{"compound": "MgCo3Al2", "system": "(110)-cut slab, approximately 8 Å thick, with Tl on the outermost Al sites", "method": "LDA", "calculated band gap Eg [eV]": 0.00}
{"compound": "trigonal Ge4Ga4Bi4SeS3", "space_group": "P3m1", "method": "HSE06+D3", "calculated band gap Eg [eV]": 0.41}
{"compound": "orthorhombic gallium monoxide", "space_group": "Imm2", "system": "(110) facet, 8.6 Å slab", "method": "HSEsol", "calculated band gap Eg [eV]": 0.00}
{"compound": "monoclinic In2GaP2As", "space_group": "Cm", "system": "(010) facet, 6.1 Å slab", "method": "HSE06", "calculated band gap Eg [eV]": 1.12}
{"compound": "RbCo3O6", "system": "(010)-cut slab, slab thickness of about 13 Å, indexed in the ordered cell, Co atoms nearest the surface replaced with Ir", "method": "LDA", "calculated band gap Eg [eV]": 0.00}
{"compound": "NdSF", "space_group": "P4/nmm", "system": "(100) surface, 3.9 Å film", "method": "HSE12", "calculated band gap Eg [eV]": 4.61, "experiment": "bulk NdSF (tetragonal, PbFCl type, P4/nmm): optical gap 2.6 eV (diffuse reflectance)"}
{"compound": "tetragonal Ta4NbMo5", "space_group": "P4/mmm", "system": "(101) facet, 9.4 Å slab", "method": "HSEsol", "calculated band gap Eg [eV]": 0.00}
{"compound": "MgZn6Ga2", "space_group": "Immm", "system": "(010) surface, 11.1 Å film", "method": "PBEsol", "calculated band gap Eg [eV]": 0.00}
{"compound": "monoclinic W2CoNi", "space_group": "C2/m", "system": "(010) facet, 4.2 Å slab", "method": "PBEsol", "calculated band gap Eg [eV]": 0.00}
{"compound": "tetragonal Zn2InAl2", "space_group": "I4/mmm", "system": "(100) facet, 5.9 Å slab", "method": "HSE06", "calculated band gap Eg [eV]": 0.00}
{"compound": "monoclinic NbMo3S4Se4", "space_group": "Cm", "system": "freestanding sheet, 2-layer", "method": "HSE06+D3(BJ)", "calculated band gap Eg [eV]": 0.00}
{"compound": "tetragonal MoRuAl", "space_group": "I4mm", "system": "(110) facet, 6.2 Å slab", "method": "LDA", "calculated band gap Eg [eV]": 0.00}